Simulation summary

compound	space group	system	theory	remark	result	expt.
NiZnAs	P4/nmm	neutral Ni interstitial, 24-atom cell, from the pure elements	r2SCAN+rVV10	-	formation energy 0.53 eV	-
MnP-type platinum silicide	-	-	r2SCAN+SOC	-	density of states within about 0.4 eV of the Fermi level 0.244 states/eV per atom	-
Y8IrZn2	C2/m	(110) facet, 4.8-Å-thick slab	N12	-	work function 2.66 eV	-
L12 TaRh3	Pm-3m	Fe dopant on a Ta site, 1/8 substitution	r²SCAN	-	lattice constant a 3.855 Å; mean distance from the doped site to its 12 nearest neighbours 2.718 Å; change in volume per atom -0.656 %	-
HfPdZn2	F-43m	-	PBEsol	-	theoretical band gap 0.00 eV	-
Nb4AuSiC2	P-6m2	neutral Si vacancy, 32 atoms per supercell	r²SCAN	-	density of states within about 0.4 eV of the Fermi level 0.465 states/eV per atom	-
MoAl12	Im-3	vanadium dopant on a Mo site, 1/4 substitution	PBEsol	doubtful	density of states within about 0.4 eV of the Fermi level 0.377 states/eV per atom	-
orthorhombic CaVO3	-	(100) facet, 10.6-Å-thick slab	HISS	-	magnetic moment 0.20 μB per atom	-
ZrV3N4	Pm-3m	-	PBEsol	-	volume 9.5 Å³ per atom	-
PdIn	P6/mmm	-	r²SCAN	-	lattice constant a 5.606 Å; lattice constant c 4.478 Å	-
TaS2	R-3m	-	r2SCAN+rVV10	-	density of states within about 0.4 eV of the Fermi level 0.437 states/eV per atom	-
Y3Zn2Ga	-	(110) slab, ~8 Å thick, outermost Ga replaced by Al	PBEsol	-	density of states within about 0.2 eV of the Fermi level 0.796 states/eV per atom	-
TiCu8	I4/mmm	Ag dopant on a Cu site (next to 10 Cu and 2 Ti), 1/24 substitution	r²SCAN	-	substitution energy 0.57 eV	-
KTaO3 (potassium tantalate)	C2/m	neutral O vacancy (site 2 of 3), 30 atoms per supercell	DD-RSH-CAM	-	theoretical widest gap near the Fermi level 3.831 eV; theoretical gap between filled and empty levels 3.091 eV; net spin moment of the cell 2 μB	KTaO3 (Pm-3m): band gap 3.5 eV (n-type)
LiGaO2 (lithium gallate)	I-42d	(110) facet, 4.7-Å-thick slab	PBEsol	-	surface energy 1.31 J/m²	-
CrCo3	-	(0001) slab, ~8 Å thick, outermost Co replaced by Ir	PBEsol+DMFT	-	largest lasting moment of a d shell in the paramagnet 0.529 μB; largest instantaneous moment of a d shell 2.115 μB; mass enhancement of the quasiparticles 1.423	-
Zr2SSe2Te	Cm	nanosheet, thickness 1 layer	rVV10	-	cleavage energy 0.38 J/m²	-
LaGe2NbO8	I-4	neutral Nb vacancy, 60 atoms per supercell	r²SCAN	-	mean outward shift of the defect site's first shell of neighbours 0.616 Å; largest shift of a host atom 1.174 Å	-
V4GaC2	Cmcm	Cd substituting for Ga, 1 in 6	PBEsol	-	substitution energy 1.84 eV	-
Al5NP3As	Imm2	(100) surface, 7.5 Å film	LDA	doubtful: it includes the strain energy of another functional's geometry	surface energy 1.03 J/m²	-
Ir2NiO6	P4_2/mnm	(001) facet, 18.5-Å-thick slab	r²SCAN	-	magnetic moment 0.30 μB per atom	-
PtAl4Ge	P4/mmm	(101) facet, 6.9-Å-thick slab	HSE06	doubtful: it includes the strain energy of another functional's geometry	surface energy 0.95 J/m²	-
Ag2HgGeSSe3	Cm	(010) surface, 4.1 Å film	WC	-	ionization energy 5.59 eV	-
La2Sc2O4SeS	Amm2	-	HSE06	-	formation energy -3.20 eV per atom	-